First-principles data

Compound  Case  Theory  Remark  Infrared intensity (per cell, summed over both in-plane directions) [km/mol]
α-cristobalite SiO2(101) with 4.9 single silanols per nm²  band of the O-H stretch of weakly hydrogen-bonded OH bonded to Si (the lower in wavenumber of 2 such; one mode per cell) at the reacting site before the step Mg-O-H* + Hf(NMe2)4 → Mg-O-Hf(NMe2)3* + HNMe2 (earlier: MgCp2 binds at O-H and loses Cp as CpH, then H2O replaces the grafted group's Cp with OH, releasing CpH), 1.6 nm² cell  PBEsol  not checked against measurements; other bonds also changed, which the equation doesn't show; rough, from few k-points  790